Calculated properties

compound  space group  theory  G [GPa]  E-modulus [GPa]
tetragonal MgCu<sub>2</sub>GeTe<sub>4</sub>  I-4, #82  r2SCAN  22  56
HfZrO4  I-4m2  r2SCAN  45  124
tetragonal RuMg<sub>2</sub>Ca<sub>3</sub>O<sub>3</sub>  P4/mmm, #123  r²SCAN+rVV10  66  165
triclinic InMg<sub>3</sub>LiTe<sub>5</sub>  P1, #1  r²SCAN+rVV10  12  33
Cs2TlAlF6  Fm-3m  r²SCAN+rVV10  19  51
L12 Ni3Sn  Pm-3m  r2SCAN  86  223
CsTi2ZnBi5  Cmmm  r²SCAN+rVV10  15  38
LiAc2CuO2Se2  P-4m2  r2SCAN  40  100
hexagonal V<sub>3</sub>IrO<sub>9</sub>  P-6c2, #188  r2SCAN  15  41
tetragonal Ni<sub>2</sub>YbAs<sub>2</sub>  P4/nmm, #129  r2SCAN  41  110
LiMgSbO4  I-4  r2SCAN  60  153
rhombohedral Ca<sub>3</sub>C<sub>16</sub>I<sub>2</sub>  R-3m, #166  r²SCAN+rVV10  64  150
TaPt5Zn  P4/mmm  r2SCAN  99  257
MgZn2Te2Se  P3m1  r²SCAN+rVV10  22  57
tetragonal Ga<sub>3</sub>Co<sub>4</sub>Sc<sub>9</sub>  P4/mmm, #123  r2SCAN  54  132
monoclinic Th<sub>2</sub>SrBaCs<sub>4</sub>O<sub>8</sub>  C2/m, #12  r2SCAN  31  80
trigonal Hf<sub>5</sub>Sc<sub>2</sub>Li<sub>2</sub>N<sub>8</sub>  P-3m1, #164  r2SCAN  166  393
cubic TaHfMg<sub>3</sub>La<sub>3</sub>O<sub>12</sub>  Ia-3, #206  r2SCAN  74  188
trigonal MoK<sub>3</sub>O<sub>5</sub>  P3m1, #156  r²SCAN+U  14  36
rhombohedral W<sub>6</sub>KTe<sub>8</sub>  R-3, #148  r2SCAN  21  53
tetragonal WTa<sub>4</sub>GeB<sub>2</sub>  I4/mcm, #140  r2SCAN  179  438
tetragonal Fe<sub>5</sub>As<sub>4</sub>  I4/m, #87  r2SCAN  52  131
Li2ZnGeSe2S2  C2  r²SCAN+rVV10  20  52
cubic ZnPd<sub>3</sub>  Pm-3m, #221  r2SCAN  35  99
rhombohedral Hf<sub>2</sub>Y<sub>3</sub>CsO<sub>9</sub>  R-3m, #166  r²SCAN+rVV10  61  158
Nb4P2N3  P-3m1  r2SCAN  137  348
monoclinic In<sub>8</sub>ZnMg<sub>3</sub>S<sub>16</sub>  Pm, #6  r²SCAN+rVV10  29  78
monoclinic BeCaBa<sub>2</sub>O<sub>4</sub>  P2<sub>1</sub>/c, #14  r²SCAN+rVV10  30  80
tetragonal TiSr<sub>2</sub>GeO<sub>6</sub>  P4/mmm, #123  r2SCAN  129  315
triclinic RbCsSiTe<sub>3</sub>  P-1, #2  PBEsol  4  12
trigonal ScH<sub>2</sub>I  P-3m1, #164  r2SCAN  19  46
tetragonal AlAc<sub>2</sub>La<sub>2</sub>N<sub>3</sub>  I4mm, #107  r2SCAN  49  122